First-principles data

[PBEsol on rescaled r²SCAN geometries] TaP [I41md], free-standing 0.5 nm thick (100) film, 3 atomic layers (remark: not checked against measurements): E − E_bulk per atom at 0 K = 1.201 eV atom⁻¹, effective surface energy γ_eff at 0 K (excess energy per nominal area) = 3.08 J/m2
[RPBE on rescaled r²SCAN geometries] cubic Mo3Al [Pm-3n], free-standing 0.48 nm diameter [100] nanowire, 6 atoms/cell, cell formula Al2Mo4 (remark: not checked against measurements): energy per atom relative to the bulk crystal at 0 K (excess atoms referenced to Al metal) = 1.862 eV atom⁻¹, E_excess/A_nominal at 0 K (surplus atoms vs. metallic Al) = 2.34 J/m2
[RPBE on rescaled r²SCAN geometries] IrSi [Pnma], free-standing 0.59 nm diameter [001] nanowire, 12 atoms per repeat, as Ir6Si6 (remark: not checked against measurements; partly reconstructed from the ideal cut): E − E_bulk per atom at 0 K = 1.254 eV atom⁻¹, effective surface energy γ_eff at 0 K (excess energy per nominal area) = 2.04 J/m2
[GGA-PBEsol] cubic platinum [Fm-3m], free-standing 0.93 nm diameter [111] nanowire, periodic cell containing 31 atoms (remark: not checked against measurements): E − E_bulk per atom at 0 K = 0.977 eV atom⁻¹, effective surface energy γ_eff at 0 K (excess energy per nominal area) = 2.43 J/m2
[RPBE on rescaled r²SCAN geometries] hexagonal tantalum mononitride [P-6m2], free-standing 0.87 nm diameter [0001] nanowire, 16 atoms/cell, cell formula Ta8N8 (remark: not checked against measurements): E − E_bulk per atom at 0 K = 0.738 eV atom⁻¹, effective surface energy γ_eff at 0 K (excess energy per nominal area) = 2.35 J/m2
[r²SCAN] cubic cobalt disilicide [Fm-3m], free-standing 1.13 nm thick (110) film, 6-layer slab (remark: not checked against measurements): E − E_bulk per atom at 0 K = 0.267 eV atom⁻¹, effective surface energy γ_eff at 0 K (excess energy per nominal area) = 1.93 J/m2
[r²SCAN] cubic nickel monoaluminide [Pm-3m], free-standing 1.86 nm thick (100) film, 13 atomic planes, top and bottom surfaces terminated by aluminum (remark: not checked against measurements): energy per atom relative to the bulk crystal at 0 K (excess atoms referenced to Al metal) = 0.117 eV atom⁻¹, E_excess/A_nominal at 0 K (surplus atoms vs. metallic Al) = 1.49 J/m2
[PBEsol on rescaled r²SCAN geometries] cubic rhodium aluminide [Pm-3m], free-standing 0.74 nm thick (100) film, 5 atomic planes, top and bottom surfaces terminated by aluminum (remark: not checked against measurements): energy per atom relative to the bulk crystal at 0 K (excess atoms referenced to Al metal) = 0.377 eV atom⁻¹, E_excess/A_nominal at 0 K (surplus atoms vs. metallic Al) = 1.71 J/m2